{"compound": "transfer of one oxygen atom from adsorbed MoO2Br to the Mo/N-terminated β-Mo2N(001) surface to leave adsorbed MoOBr", "method": "harmonic transition-state theory on RPBE//rev-vdW-DF2", "log10 of the forward rate constant in s⁻¹ (200 °C)": 2.5, "log10 of the forward rate constant in s⁻¹ (300 °C)": 4.3, "log10 of the forward rate constant in s⁻¹ (400 °C)": 5.6, "log10 of the backward rate constant in s⁻¹ (300 °C, per site at unit coverages)": 7.7}
{"compound": "Ca3Al2Ge2", "space_group": "Immm", "system": "r2SCAN-optimized geometry with lattice parameters a < b < c", "method": "HSE06 + Boltzmann transport with a constant mean free path", "remark": "the same calculation in r2SCAN missed its lab check; a component's sign depends on the scattering that is assumed; so anisotropic that a polycrystal's value can lie far from the mean", "ordinary weak-field Hall coefficient at 295 K (negative if electron-like) (field along a) [×10⁻¹⁰ m³/C]": 2.10, "ordinary weak-field Hall coefficient at 295 K (negative if electron-like) (field along b) [×10⁻¹⁰ m³/C]": 0.313, "ordinary weak-field Hall coefficient at 295 K (negative if electron-like) (field along c) [×10⁻¹⁰ m³/C]": 4.30, "ordinary weak-field Hall coefficient at 295 K (negative if electron-like) (averaged over directions) [×10⁻¹⁰ m³/C]": 2.24}